Calculated properties

compound & case & theory & remark & result \\
\hline
amorphous SiO2 with 4.1 OH per nm² & reaction RuCpEt(CO)2 → Ru(C5H5)Et(CO)* + CO (RuCpEt(CO)2 = dicarbonyl(cyclopentadienyl)(ethyl)ruthenium) at a full inhibitor layer of acetic acid (bound by AcOH + OH* → C2H3O2* + H2O; 3.4 per nm²), 1.45 nm² cell, gas at 10 Pa & transition-state theory on rev-vdW-DF2//r2SCAN+rVV10 & not checked against measurements; an unconfirmed saddle; one patch of a glass that a learned potential made; the slab has a lower form; with estimated vibrations & Arrhenius activation energy of the reaction from the adsorbed state (250 °C) 2.37 eV; log10 of the rate constant of the reaction from the adsorbed state in s⁻¹ (250 °C) -9.7; log10 of the reverse rate constant in s⁻¹ (250 °C) 11.1; log10 of the reaction probability per collision (250 °C) -22.4 \\
OH-terminated amorphous HfO2 (6.7 OH nm⁻²) & reaction O-H* + GaMe3 → O-GaMe2* + CH4 (GaMe3 = trimethylgallium) at a full inhibitor layer of aniline (bound by aniline + OH* → C6H6N* + H2O; 4.2 per nm²), less one molecule per cell,, 1.19 nm² cell, gas at 10 Pa & transition-state theory on optB88-vdW//r2SCAN+rVV10 & not checked against measurements; one patch of a glass that a learned potential made; with estimated vibrations & Arrhenius activation energy of the reaction from the adsorbed state (250 °C) 0.51 eV; log10 of the rate constant of the reaction from the adsorbed state in s⁻¹ (250 °C) 3.7; log10 of the reverse rate constant in s⁻¹ (250 °C) -7.7; Arrhenius activation energy of desorption of the gaseous product (250 °C) 0.11 eV; log10 of the rate constant of desorption of the gaseous product in s⁻¹ (250 °C) 11.6; log10 of the reaction probability per collision (250 °C) -5.8 \\
bare (111) face of copper & reaction Ru(PhEt)(Et-chd) → Ru(Et-chd)* + PhEt* (Ru(PhEt)(Et-chd) = (1-ethyl-1,4-cyclohexadiene)(ethylbenzene)ruthenium) at a full inhibitor layer of aniline (bound by aniline → C6H6N* + ½ H2; 5.4 per nm²), 1.48 nm² cell, gas at 10 Pa & transition-state theory on optB88-vdW//r2SCAN+rVV10 & not checked against measurements; a higher saddle may lie on the way; a surface atom is drawn up, over an unknown barrier; from a constrained structure, not a true saddle; with estimated vibrations & Arrhenius activation energy of the reaction from the adsorbed state (250 °C) 2.54 eV; log10 of the rate constant of the reaction from the adsorbed state in s⁻¹ (250 °C) -10.4; log10 of the reverse rate constant in s⁻¹ (250 °C) 6.4; log10 of the forward rate per site in s⁻¹, ignoring the reverse reaction (250 °C) -17.6 \\
bare (110) face of tungsten & reaction Mo(NtBu)2(NMe2)2 → Mo(NtBu)2(NMe2)* + NMe2* (Mo(NtBu)2(NMe2)2 = bis(tert-butylimido)bis(dimethylamido)molybdenum) at a full inhibitor layer of butanethiol (bound by BuSH → C4H9S* + ½ H2; 6.1 per nm²), less one molecule per cell,, 1.48 nm² cell, gas at 10 Pa & transition-state theory on optB88-vdW//r2SCAN+rVV10 & not checked against measurements; a surface atom is drawn up, over an unknown barrier; from a constrained structure, not a true saddle; the reference layer relaxed to a lower form; with estimated vibrations & Arrhenius activation energy of the reaction from the adsorbed state (250 °C) 6.40 eV; log10 of the rate constant of the reaction from the adsorbed state in s⁻¹ (250 °C) -52.4; log10 of the reaction probability per collision (250 °C) -63.1 \\
Ge(100)-(2×1), with one H on each dimer atom & reaction Ge-H* + MoOCl4 → Ge-Cl* + MoHOCl3, 1.28 nm² cell, gas at 10 Pa & transition-state theory on optB88-vdW//r2SCAN+rVV10 & r2SCAN+rVV10 missed its lab check on sticking probabilities; an electron probably moves on adsorption & Arrhenius activation energy of the reaction from the adsorbed state (250 °C) 0.79 eV; log10 of the rate constant of the reaction from the adsorbed state in s⁻¹ (250 °C) 4.5 \\
clean TiN (100) facet & reaction ZnEt2 → ZnEt* + Et* (ZnEt2 = diethylzinc) at a full inhibitor layer of aniline (bound by aniline → C6H6N* + ½ H2; 4.5 per nm²), less one molecule per cell,, 1.78 nm² cell, gas at 10 Pa & transition-state theory on optB88-vdW//r2SCAN+rVV10 & not checked against measurements; its electronic state is in doubt; with estimated vibrations & Arrhenius activation energy of the reaction from the adsorbed state (250 °C) 0.65 eV; log10 of the rate constant of the reaction from the adsorbed state in s⁻¹ (250 °C) 7.0; log10 of the forward rate per site in s⁻¹, ignoring the reverse reaction (250 °C) 2.5 \\
Si(100)-(2×1), with one H on each dimer atom, carrying the product of Ru(PhEt)(Et-chd) → Ru(PhEt)* + Et-chd & reaction RuH(PhEt)* + H2 → RuH(H2)* + PhEt, 1.18 nm² cell, gas at 10 Pa & transition-state theory on optB88-vdW//r2SCAN+rVV10 & not checked against measurements; a lower path may exist; the precursor's own reaction is doubtful; the products lie above the transition state & Arrhenius activation energy of the reaction from the adsorbed state (250 °C) 1.18 eV; log10 of the rate constant of the reaction from the adsorbed state in s⁻¹ (250 °C) 0.7; log10 of the reaction probability per collision (250 °C) -13.7 \\
Ru(0001) surface covered by disordered RuO2 with 3.8 OH/nm² (Ru native-oxide model) & reaction C6H6N* + H2 → aniline + H* at a full inhibitor layer of aniline (bound by aniline + OH* → C6H6N* + H2O; 3.8 per nm²), 1.57 nm² cell, gas at 10 Pa & transition-state theory on optB88-vdW//r2SCAN+rVV10 & r2SCAN+rVV10 missed its lab check on layers' densities and losses; its electronic state is in doubt; one patch of a glass that a learned potential made & Arrhenius activation energy of the reaction from the adsorbed state (250 °C) 0.59 eV; log10 of the rate constant of the reaction from the adsorbed state in s⁻¹ (250 °C) 4.8; log10 of the reverse rate constant in s⁻¹ (250 °C) -1.2; Arrhenius activation energy of desorption of the gaseous product (250 °C) 1.90 eV; log10 of the rate constant of desorption of the gaseous product in s⁻¹ (250 °C) -0.1; log10 of the reaction probability per collision (250 °C) -8.7 \\